{"formula": "orthorhombic scandium titanium nitride ScTi2N2", "sg": "No. 71", "xc": "GGA-PBEsol", "lowest principal resistivity ρ_min at 300 K (phonon scattering only) [uOhm cm]": 19.14, "maximum-to-minimum directional resistivity ratio": 1.29, "resistivity due to phonon scattering at 77 K, calculated with Ziman's formula [uOhm cm]": 1.05, "temperature coefficient of the phonon-limited resistivity at 300 K [% per K]": 0.481, "electron momentum relaxation time at 300 K (Drude model) [fs]": 14.3, "ħω_p (PBEsol) [eV]": 4.02}
{"formula": "Ti3MoC3", "sg": "Cmcm", "xc": "r²SCAN", "lowest principal resistivity ρ_min at 300 K (phonon scattering only) [uOhm cm]": 31.23}
{"formula": "rhombohedral Li4Sn intermetallic", "sg": "No. 166", "xc": "GGA-PBEsol", "lowest principal resistivity ρ_min at 300 K (phonon scattering only) [uOhm cm]": 26.59, "maximum-to-minimum directional resistivity ratio": 1.56, "resistivity due to phonon scattering at 77 K, calculated with Ziman's formula [uOhm cm]": 5.21, "temperature coefficient of the phonon-limited resistivity at 300 K [% per K]": 0.370, "electron momentum relaxation time at 300 K (Drude model) [fs]": 10.6, "ħω_p (PBEsol) [eV]": 3.91}
{"formula": "Hf4C3N", "sg": "R-3m", "xc": "r²SCAN", "lowest principal resistivity ρ_min at 300 K (phonon scattering only) [uOhm cm]": 11.28}
{"formula": "Nb3Mo3Ge2", "sg": "R32", "case": "spin-orbit: if heavy", "xc": "r²SCAN", "lowest principal resistivity ρ_min at 300 K (phonon scattering only) [uOhm cm]": 48.73, "maximum-to-minimum directional resistivity ratio": 1.05, "phonon-limited resistivity at 77 K from the Ziman formula (r2SCAN, including any spin-orbit correction) [uOhm cm]": 5.86, "phonon-limited TCR at 300 K (r2SCAN, including any SOC correction) [% per K]": 0.378, "r2SCAN Drude scattering time τ of electrons at 300 K, including any SOC correction [fs]": 9.8, "plasma frequency (r2SCAN, with any SOC correction) [eV]": 3.15}
{"formula": "Zr2TlC", "sg": "P63/mmc", "xc": "GGA-PBEsol", "lowest principal resistivity ρ_min at 300 K (phonon scattering only) [uOhm cm]": 9.93, "maximum-to-minimum directional resistivity ratio": 5.70, "resistivity due to phonon scattering at 77 K, calculated with Ziman's formula [uOhm cm]": 1.89, "temperature coefficient of the phonon-limited resistivity at 300 K [% per K]": 0.394, "electron momentum relaxation time at 300 K (Drude model) [fs]": 24.9, "ħω_p (PBEsol) [eV]": 3.79}
{"formula": "CaTiPd6", "sg": "P4/mmm", "xc": "r²SCAN", "lowest principal resistivity ρ_min at 300 K (phonon scattering only) [uOhm cm]": 21.07}
{"formula": "Ti5Si2C3 MAX phase", "xc": "r²SCAN", "lowest principal resistivity ρ_min at 300 K (phonon scattering only) [uOhm cm]": 14.18}
{"formula": "cubic cobalt zinc nitride Co7ZnN2", "sg": "No. 225", "xc": "GGA-PBEsol", "lowest principal resistivity ρ_min at 300 K (phonon scattering only) [uOhm cm]": 36.68, "mean spin polarisation of the phonon-limited current [%]": 28, "magnitude of the average transport spin polarization (electron–phonon scattering only) [%]": 28, "largest phonon-limited transport spin polarisation along any direction [%]": 28}
{"formula": "cubic platinum gold antimonide Pt6AuSb", "sg": "No. 225", "xc": "GGA-PBEsol", "lowest principal resistivity ρ_min at 300 K (phonon scattering only) [uOhm cm]": 28.66, "maximum-to-minimum directional resistivity ratio": 1.00, "resistivity due to phonon scattering at 77 K, calculated with Ziman's formula [uOhm cm]": 6.30, "temperature coefficient of the phonon-limited resistivity at 300 K [% per K]": 0.341, "electron momentum relaxation time at 300 K (Drude model) [fs]": 10.6, "ħω_p (PBEsol) [eV]": 4.02}
{"formula": "ErNi4As2", "sg": "P42/mnm", "xc": "GGA-PBEsol", "lowest principal resistivity ρ_min at 300 K (phonon scattering only) [uOhm cm]": 19.03, "maximum-to-minimum directional resistivity ratio": 2.53, "resistivity due to phonon scattering at 77 K, calculated with Ziman's formula [uOhm cm]": 4.71, "temperature coefficient of the phonon-limited resistivity at 300 K [% per K]": 0.365, "electron momentum relaxation time at 300 K (Drude model) [fs]": 18.5, "ħω_p (PBEsol) [eV]": 2.88}
{"formula": "orthorhombic lithium samarium germanide Li4Sm3Ge4", "sg": "No. 71", "xc": "r²SCAN", "lowest principal resistivity ρ_min at 300 K (phonon scattering only) [uOhm cm]": 26.02}